Formula & System & Functional & Remark & Result \\
\hline
α-cristobalite SiO2(101) with 4.9 single silanols per nm² & surface O atom (bonded to Si, and to Sn of the adsorbate; 0.4 Å below the adsorbate-free surface's top heavy atom) beside the adsorbed product of the step O-Sn(NMe2)3* + O3 → O-Sn(NMe2)2(NMeCH2-OOOH)* (earlier: Sn(NMe2)4 binds at O-H and loses NMe2 as HNMe2), coverage 0.61 per nm² & HSE06 ΔSCF on r2SCAN+rVV10 geometries & its lab check passed, but had no case like this; the product may have lower forms & O 1s binding energy (referenced to the vacuum level of the adsorbate-free surface, calibrated to one measured line) 536.94 eV; oxygen 1s core-electron binding energy shift (ΔCEBE) from the same level in the substrate -1.02 eV \\
OH-terminated m-HfO2(-111) (terminal OH: 2.3 nm⁻², bridging OH: 2.3 nm⁻²) & surface O atom (bonded to Hf, and to Si of the adsorbate; accepting an H bond from O; level with the adsorbate-free surface's top heavy atom) beside the adsorbed product of the step O-H* + SiMe2(NMe2)2 → O-SiMe2(NMe2)* + HNMe2, coverage 0.76 per nm² & r2SCAN ΔSCF on r2SCAN+rVV10 geometries & its lab check passed, but had no case like this; the product may have lower forms & O 1s binding energy (referenced to the vacuum level of the adsorbate-free surface, calibrated to one measured line) 535.47 eV; oxygen 1s core-electron binding energy shift (ΔCEBE) from the same level in the substrate 0.27 eV; initial-state part of BE(O 1s) − BE(substrate O 1s) -0.37 eV; O 1s core-level shift from the substrate line (final-state part only) 0.64 eV \\
hydroxylated α-Al2O3(0001) slab carrying 15.3 bridging OH groups per square nanometer of surface & O atom (bonded to C and Hf; accepting an H bond from O; one of 4 alike) of intact adsorbed Hf(OEt)4, coverage 0.73 per nm² & r2SCAN ΔSCF on r2SCAN+rVV10 geometries & its lab check passed, but had no case like this & O 1s binding energy (referenced to the vacuum level of the adsorbate-free surface, calibrated to one measured line) 535.79 eV; oxygen 1s core-electron binding energy shift (ΔCEBE) from the same level in the substrate 1.55 eV; initial-state part of BE(O 1s) − BE(substrate O 1s) 1.54 eV; O 1s core-level shift from the substrate line (final-state part only) 0.01 eV \\